DFT results

Ti2VO4 (Imma) by HSEsol → formation energy -2.9 eV per atom
Fe7Ge (P4/mmm) by DFT-r2SCAN → formation energy 0.0 eV per atom